Ti4WIn3 (P4/mmm); PBEsol+DMFT; largest lasting moment of a d shell in the paramagnet: 0.323 μB; largest instantaneous moment of a d shell: 1.698 μB; mass enhancement of the quasiparticles: 1.239
monoclinic ordered Ge$_{1.25}$Si$_{1.75}$C (Pm, No. 6), +1% uniaxial strain along [001]; r²SCAN; lattice constant a: 7.085 Å; lattice constant b: 3.505 Å; lattice constant c: 10.70 Å; density: 4.030 g/cm³; mean distance to the nearest neighbour: 2.079 Å; shortest distance from Ge to its first shell of neighbours: 2.012 Å
orthorhombic CdGa$_{3}$ (Cmmm, No. 65), +1% uniaxial strain along [010]; BEEF-vdW; density of states within about 0.2 eV of the Fermi level: 0.405 states/eV per atom; uniaxial stress, positive in tension: 0.428 GPa
V3MoCo3Al (P-6m2); HSE (remark: doubtful: it includes the strain energy of another functional's geometry); formation energy: 0.3 eV/atom
BiSeBr (P21/m); LDA; onset of strong absorption (10 per μm): 2.135 eV; reflectance at 589 nm: 39.81 %; refractive index at 589 nm: 4.374; extinction coefficient at 589 nm: 0.431; refractive index at 193 nm: 0.758; extinction coefficient at 193 nm: 1.395
Sn4HgSe2Te3 (R3m); r²SCAN; calculated band gap: 0.0 eV
C4H4FN3O (P21/c), at 2 GPa; LDA; electron effective mass: 3.07 m_e
tetragonal Be$_{2}$CuGaTe$_{4}$ (I$\bar{4}$2m, No. 121); GGA-PBEsol; volume: 24 Å³/atom